Simulation summary

Ge diffusion along the Σ9 (221)[1-10] symmetric tilt grain boundary in fcc Cu; RPBE (remark: the same calculation in r2SCAN missed its lab check); Ge_Cu–V_Cu pair migration barrier along [1-10] 0.38 eV; Ge_Cu–V_Cu pair migration barrier along [11-4] 0.44 eV; Ge interstitial(cy) migration barrier along [1-10] 0.34 eV; Ge interstitial(cy) migration barrier along [11-4] 0.44 eV